Calculated properties

aqueous species Au(NH$_{3}$)$_{3}$(H$_{2}$O)³⁺, square planar, singlet
functional: B3LYP-D4/C-PCM with 12 explicit outer waters
average Au–NH3 bond length: 2.042 Å
mean Au–O(water) bond distance: 2.031 Å
number of hydrogen bonds donated to outer-sphere water molecules: 10
no. of H-bonds accepted from outer H₂O: 0.00